First-principles data

Formula, System, Theory, Remark, Result
amorphous HfO2 film on amorphous In3GaZn2O8, In atom (bonded to 5 O at 2.00 to 2.28 Å; 3.6 Å from the defect's centre; 2.9 Å into the amorphous In3GaZn2O8 from the interface) at N on O's site with added H (charge +5; spin moment 1 μB; 1.8 Å into the amorphous In3GaZn2O8 from the interface) in a stack, PBEsol ΔSCF on HSE06 geometries, atoms' shifts narrowly missed their lab check; one small model of the interface; the mean of any spin-split line; includes a wider rearrangement of the stack; atoms move off their sites, core-level In 3d binding-energy shift (relative to the same atom without the defect) 0.90 eV
amorphous 10:1:1 indium-gallium-zinc oxide, "In atom (with a share of the trapped electrons; neighbours O at 2.09, 2.13, 2.20 and 2.20 Å; nearest metal In at 2.88 Å; 2.76 Å from the defect) at interstitial H (charge -1; as a hydroxyl; nearest metals In at 2.7 Å, In at 2.8 Å, In at 2.8 Å, In at 3.0 Å and In at 3.0 Å)", LAK ΔSCF on r²SCAN geometries, "not checked against measurements; a learned potential made the glass; metals trap two of the electrons, and in HSE06 such forms are almost never as stable as charge +1; includes a lasting rearrangement of the glass; without the cell's charged background, about 0.2 eV higher per unit of positive charge", core-level In 3d binding-energy shift (relative to its element's mean in the defect-free film) -0.08 eV
cation-terminated In0.5Ga0.5As(001) capped with Al2O3, In atom (bonded to 2 O at 2.15 to 2.21 Å and 2 As at 2.58 to 2.61 Å; 3.1 Å from the defect's centre; 0.6 Å into the In0.5Ga0.5As from the interface) at an O vacancy (charge +2; at the interface) in a stack, r²SCAN ΔSCF on HSE06 geometries, atoms' shifts narrowly missed their lab check; one small model of the interface; the alloy is an ordered stand-in, core-level In 3d binding-energy shift (relative to the mean line inside the In0.5Ga0.5As without the defect) 0.97 eV
amorphous 3:1:1 indium-gallium-zinc oxide, "In atom (neighbours O at 2.06, 2.12, 2.12, 2.14 and 2.18 Å; nearest metal Zn at 3.02 Å), undefected host, quenched structure no. 6", HSE06 ΔSCF on r²SCAN geometries, not checked against measurements; a learned potential made the glass, core-level In 3d binding-energy shift (relative to its element's mean in the defect-free film) -0.06 eV
indium(III) phosphide, "O_P-O_P associate, charge 0, atom: In with 2 O at 2.69 to 2.70 Å and 2 P at 2.74 Å, 2.7 Å from the defect", r²SCAN ΔSCF, "such values missed their lab check, which had only other elements; one k-point can split like atoms by about 0.3 eV", core-level In 3d binding-energy shift (relative to the perfect crystal) -0.34 eV; initial-state part of the In 3d shift (relative to the perfect crystal) -0.34 eV; final-state (screening) part of the In 3d shift (relative to the perfect crystal) 0.00 eV
amorphous In-Ga oxide (In:Ga = 2:1), "In atom (with a share of the trapped electrons; neighbours O at 2.09, 2.11 and 2.25 Å; nearest metal In at 2.89 Å; 1.64 Å from the defect) at an O vacancy (charge 0; the missing O was bonded to 3 In; nearest metals In at 1.6 Å, In at 1.9 Å, In at 2.3 Å, In at 3.3 Å and In at 3.5 Å)", r²SCAN ΔSCF, not checked against measurements; a learned potential made the glass, core-level In 3d binding-energy shift (relative to its element's mean in the defect-free film) -0.40 eV
amorphous In-Ga oxide (In:Ga = 3:1), "In atom (neighbours O at 2.11, 2.12, 2.14, 2.17, 2.21 and 2.57 Å; nearest metal In at 3.22 Å; 2.6 Å from the defect) at interstitial H (charge +1; as a hydroxyl; nearest metals Ga at 2.4 Å, In at 2.6 Å, In at 2.7 Å, In at 2.8 Å and In at 3.1 Å)", r²SCAN ΔSCF, "not checked against measurements; a learned potential made the glass; without the cell's charged background, about 0.2 eV higher per unit of positive charge", core-level In 3d binding-energy shift (relative to its element's mean in the defect-free film) 0.23 eV
amorphous In-Ga-Zn oxide (In:Ga:Zn = 4:1:1), "In atom (with a share of the trapped electrons; neighbours O at 2.12, 2.15 and 2.21 Å; nearest metal In at 2.99 Å; 1.71 Å from the defect) at an O vacancy with one H 4.0 Å away (charge -1; as H on metal; the missing O was bonded to 4 In; the metals nearest to the vacant site are In at 1.7 Å, In at 1.9 Å, In at 2.0 Å, Zn at 3.7 Å and Ga at 3.8 Å)", HSE06 ΔSCF on r²SCAN geometries, "not checked against measurements; a learned potential made the glass; metals trap two of the electrons, and in HSE06 such forms are almost never as stable as charge +1; without the cell's charged background, about 0.2 eV higher per unit of positive charge", core-level In 3d binding-energy shift (relative to its element's mean in the defect-free film) -0.18 eV
amorphous Al2O3 film on amorphous InGaZn4O7, In atom (bonded to 5 O at 2.07 to 2.25 Å; bonded to the added O; 0.6 Å into the amorphous InGaZn4O7 from the interface) at interstitial O (charge -2; 2.2 Å into the amorphous InGaZn4O7 from the interface) in a stack, PBEsol ΔSCF on HSE06 geometries, atoms' shifts narrowly missed their lab check; one small model of the interface; includes a wider rearrangement of the stack, core-level In 3d binding-energy shift (relative to the mean line inside the amorphous InGaZn4O7 without the defect) -0.36 eV; initial-state part of the In 3d shift (relative to the mean line inside the amorphous InGaZn4O7 without the defect) -0.52 eV; final-state (screening) part of the In 3d shift (relative to the mean line inside the amorphous InGaZn4O7 without the defect) 0.16 eV
amorphous 1:4:1 indium-gallium-zinc oxide, "In atom (with a share of the trapped electrons; neighbours O at 2.23, 2.33, 2.41 and 2.53 Å; nearest metal Ga at 3.05 Å; 3.9 Å from the defect) at interstitial H (charge -1; as a hydroxyl; nearest metals Ga at 2.3 Å, Ga at 2.5 Å, Ga at 2.5 Å, Ga at 2.6 Å and Ga at 2.7 Å)", HSE06 ΔSCF on r²SCAN geometries, "not checked against measurements; a learned potential made the glass; it may ionize in a larger cell; metals trap two of the electrons, and in HSE06 such forms are almost never as stable as charge +1; without the cell's charged background, about 0.2 eV higher per unit of positive charge", core-level In 3d binding-energy shift (relative to its element's mean in the defect-free film) -0.85 eV
amorphous 2:1:3 indium-gallium-zinc oxide, "In atom (with a share of the trapped electrons; neighbours O at 2.06, 2.18 and 2.19 Å; nearest metal In at 2.74 Å; 4.54 Å from the defect) at interstitial H (charge -1; as a hydroxyl; nearest metals Zn at 2.4 Å, Zn at 2.5 Å, Ga at 2.5 Å, In at 2.8 Å and Ga at 3.0 Å)", r²SCAN ΔSCF, "not checked against measurements; a learned potential made the glass; metals trap two of the electrons, and in HSE06 such forms are almost never as stable as charge +1; includes a lasting rearrangement of the glass; without the cell's charged background, about 0.2 eV higher per unit of positive charge", core-level In 3d binding-energy shift (relative to its element's mean in the defect-free film) -0.06 eV
amorphous 5:1:3 indium-gallium-zinc oxide, "In atom (neighbours O at 2.04, 2.11, 2.22 and 2.23 Å; H at 1.84 Å; nearest metal In at 3.14 Å; 1.84 Å from the defect) at an O vacancy with one H 2.5 Å away (charge -1; as H on metal; the missing O was bonded to 2 In, 1 Ga and 1 Zn; the metals nearest to the vacant site are In at 1.8 Å, In at 1.9 Å, In at 2.7 Å, In at 3.3 Å and Ga at 3.6 Å)", r²SCAN ΔSCF, "not checked against measurements; a learned potential made the glass; it may ionize in a larger cell; metals trap two of the electrons, and in HSE06 such forms are almost never as stable as charge +1; without the cell's charged background, about 0.2 eV higher per unit of positive charge", core-level In 3d binding-energy shift (relative to its element's mean in the defect-free film) -0.04 eV
amorphous 1:3:6 indium-gallium-zinc oxide, "In atom (neighbours O at 2.05, 2.07, 2.13, 2.16 and 2.17 Å; nearest metal Ga at 3.07 Å), undefected host, quenched structure no. 8", LAK ΔSCF on r²SCAN geometries, not checked against measurements; a learned potential made the glass, core-level In 3d binding-energy shift (relative to its element's mean in the defect-free film) -0.31 eV
amorphous 2:3:1 indium-gallium-zinc oxide, "In atom (with a share of the trapped electrons; neighbours O at 2.12, 2.23, 2.36 and 2.37 Å; nearest metal Zn at 2.66 Å; 3.88 Å from the defect) at an O vacancy with one H 6.0 Å away (charge -1; as H on metal; the missing O was bonded to 1 In and 2 Ga; the metals nearest to the vacant site are In at 2.0 Å, Zn at 2.3 Å, Ga at 2.5 Å, Ga at 3.0 Å and In at 3.1 Å)", r²SCAN ΔSCF, "not checked against measurements; a learned potential made the glass; it may ionize in a larger cell; metals trap two of the electrons, and in HSE06 such forms are almost never as stable as charge +1; without the cell's charged background, about 0.2 eV higher per unit of positive charge", core-level In 3d binding-energy shift (relative to its element's mean in the defect-free film) -0.34 eV
amorphous 1:1:4 indium-gallium-zinc oxide, metal atom (of those within 4 Å) whose 1s level changes most at interstitial H (charge +1), HSE06 ΔSCF on r²SCAN geometries, "not checked against measurements; a learned potential made the glass; without the cell's charged background, about 0.2 eV higher per unit of positive charge; most sites include a lasting rearrangement of the glass", "core-level In 3d binding-energy shift (relative to its element's mean in the defect-free film, mean over 5 sites where that is In) 0.41 eV; core-level In 3d binding-energy shift (relative to its element's mean in the defect-free film, lowest of 5 sites where that is In) 0.11 eV; core-level In 3d binding-energy shift (relative to its element's mean in the defect-free film, highest of 5 sites where that is In) 0.76 eV"
a-In-Zn-O (cation ratio In:Zn = 2:1), "In atom (neighbours O at 2.07, 2.07, 2.12 and 2.17 Å; H at 1.88 Å; nearest metal In at 3.14 Å; 1.88 Å from the defect) at an O vacancy holding one H (charge +1; as H on metal; the missing O was bonded to 3 In; nearest metals In at 2.1 Å, In at 2.2 Å, In at 2.5 Å, Zn at 3.1 Å and Zn at 3.1 Å)", r²SCAN ΔSCF, "not checked against measurements; a learned potential made the glass; without the cell's charged background, about 0.2 eV higher per unit of positive charge", core-level In 3d binding-energy shift (relative to its element's mean in the defect-free film) -0.05 eV